{"compound": "TaTiSi4", "space_group": "F222", "method": "LDA", "lattice parameter along the a axis [angstrom]": 4.756, "unit-cell edge length b [angstrom]": 8.216, "cell length c [angstrom]": 8.519, "volumetric mass density [g/cm^3]": 6.806, "mean nearest-neighbour (NN) spacing [angstrom]": 2.519, "shortest nearest-neighbor distance [angstrom]": 2.502}
{"compound": "PbSnS2", "space_group": "Amm2", "method": "r2SCAN", "lattice parameter along the a axis [angstrom]": 4.168, "unit-cell edge length b [angstrom]": 4.131, "cell length c [angstrom]": 11.86}
{"compound": "GaAl2N3", "space_group": "P3m1", "method": "PBEsol", "lattice parameter along the a axis [angstrom]": 3.124, "cell length c [angstrom]": 7.653}
{"compound": "Al3CuPt", "space_group": "P3m1", "method": "PBEsol", "lattice parameter along the a axis [angstrom]": 4.201, "cell length c [angstrom]": 5.023}
{"compound": "SnSi7", "space_group": "Amm2", "method": "r2SCAN", "lattice parameter along the a axis [angstrom]": 3.939, "unit-cell edge length b [angstrom]": 7.903, "cell length c [angstrom]": 11.17}
{"compound": "SnGeO2", "space_group": "P4/nmm", "system": "F incorporated on the O sublattice (F_{O}) (next to 4 Sn), site fraction 1/16", "method": "rev-vdW-DF2", "lattice parameter along the a axis [angstrom]": 3.724, "cell length c [angstrom]": 9.108, "mean dopant–neighbour distance over the 4 closest atoms [angstrom]": 2.343, "relative change in volume per atom [%]": -1.600}
{"compound": "B2NP", "space_group": "Cm", "method": "PBE", "lattice parameter along the a axis [angstrom]": 10.10, "unit-cell edge length b [angstrom]": 5.809, "cell length c [angstrom]": 5.926}
{"compound": "GeSSe", "space_group": "Cc", "system": "Sb substituting for Se, 25% Sb", "method": "PBEsol", "lattice parameter along the a axis [angstrom]": 7.500, "unit-cell edge length b [angstrom]": 7.496, "cell length c [angstrom]": 6.147, "mean dopant–neighbour distance over the 2 closest atoms [angstrom]": 2.714, "relative change in volume per atom [%]": -3.110}
{"compound": "FeCr3O6", "space_group": "R3", "method": "PBE", "lattice parameter along the a axis [angstrom]": 4.964, "cell length c [angstrom]": 13.86}
{"compound": "CdBiO2Cl", "system": "sheet", "method": "PBEsol", "lattice parameter along the a axis [angstrom]": 4.242, "unit-cell edge length b [angstrom]": 7.461, "distance between the outermost atomic planes [angstrom]": 5.955}
{"compound": "HfZr2N3", "space_group": "P-3m1", "method": "PBE", "lattice parameter along the a axis [angstrom]": 3.233, "cell length c [angstrom]": 15.89}
{"compound": "MoNbSe4", "space_group": "P-6m2", "system": "W incorporated on the Mo sublattice (W_{Mo}), site fraction 1/4", "method": "PBE+D3(BJ)", "lattice parameter along the a axis [angstrom]": 3.360, "cell length c [angstrom]": 12.32, "mean dopant–neighbour distance over the 6 closest atoms [angstrom]": 2.540, "relative change in volume per atom [%]": 0.343}